Simulation summary

compound & symmetry & case & functional & remark & electron affinity (EA) [eV] & experimental value \\
\hline
orthorhombic MoSeTe & Pnnm & ultrathin sheet, 3 layers & HSE06+D3 & - & 3.8 & - \\
(110)-oriented monoclinic Rb3BAs2 surface & C2/c & 6.5 Å film & GGA-PBEsol & - & 1.6 & - \\
PbAl2ZrO6 & P-3m1 & (10-10) surface, 6.0 Å film & r²SCAN & - & 3.0 & - \\
(100)-oriented tetragonal Ca2BiF surface & P4/nmm & 11.6 Å film & HSE & - & 2.2 & - \\
(010)-oriented monoclinic CdSnZnO3 surface & P2_1/m & 4.4 Å film & GGA-PBEsol & - & 4.3 & - \\
WSTe & - & sheet & HSE & - & 3.6 & - \\
W2Mo3S2Se8 & Cm & sheet, 1 layer & r2SCAN+D3(BJ)-ATM & - & 3.9 & - \\
CsInBr3 & P-1 & (001) surface, 8.7 Å film & HSE & - & 2.5 & - \\
(010)-oriented monoclinic Cs2In2As2O surface & C2/m & 10.8 Å film & AM05 & - & 2.5 & - \\
tetragonal lead iron tantalate (Pb2FeTaO6) & I4/m & (100) face, 11.2 Å film & r2SCAN+rVV10 & not the ground state & 4.4 & - \\
(100)-oriented tetragonal Sr2Zn3As2O2 surface & I4/mmm & 8.1 Å film & vdW-DF-C09 & - & 3.1 & - \\
(11-20)-oriented corundum-type gallia surface & - & 7.5 Å film & r²SCAN & - & 5.2 & Ga2O3 (C2/m): electron affinity = 4 eV (approximate) \\
monoclinic ordered GeS0.5Se0.5 & P2_1/c & ultrathin sheet, 1 layer & HSE12 & - & 3.0 & - \\
AgP2BiSe6 & R-3 & sheet, 1 layer & r2SCAN+rVV10 & doubtful & 4.0 & - \\
(010)-oriented monoclinic Cu2CdGeSSe3 surface & Cm & 4.0 Å film & BEEF-vdW & - & 4.1 & - \\
(100)-oriented tetragonal Pb4SnS5 surface & I4/m & 4.6 Å film & r²SCAN & - & 4.1 & - \\